Computed values

| crystal | symmetry | method | remark | result |
|---|---|---|---|---|
| MgPPt5 | P4/mmm | PET-OMat-S (machine-learned potential) | - | lowest optical phonon at the zone centre (negative if imaginary) 59.31 cm⁻¹ |
| TiVCSi | Pmm2 | r²SCAN | - | energy of formation -0.33 eV per atom |
| ScTiCuGa | P4mm | MACE-MPA-0 (machine-learned potential) | doubtful: it relaxed to a cell whose proportions differ from the given one's by over 8% | lowest optical phonon at the zone centre (negative if imaginary) 111.1 cm⁻¹ |
| wurtzite-derived Mg2N3Sb | - | r²SCAN | - | shear modulus (Hill average) 65.07 GPa; Young's modulus (Hill average) 166.8 GPa; Poisson's ratio (Hill average) 0.282; longitudinal speed of sound in a polycrystal 7.010 km/s; transverse speed of sound in a polycrystal 3.864 km/s |